Task: estimate the r2SCAN+rVV10 result for a tetragonal MnGa(110)/trigonal CaMg₂Bi₂(0001) junction.
Answer: shortest distance across 2.65 Å and interface dipole 1.09 eV

Task: estimate the r2SCAN+rVV10 result for a face-centered cubic Ag(100)/double perovskite Ca₃WO₆(001) junction.
Answer: shortest distance across 2.31 Å and interface dipole 1.56 eV

Task: estimate the r2SCAN+rVV10 result for an orthorhombic BaPd(010)/rhombohedral Ga₃PO₇(112̄0) junction.
Answer: shortest distance across 2.39 Å and interface dipole -3.48 eV

Task: estimate the r2SCAN+rVV10 result for a hexagonal Zr(101̄0)/tetragonal CsN₃(101) junction.
Answer: shortest distance across 2.09 Å and interface dipole 2.23 eV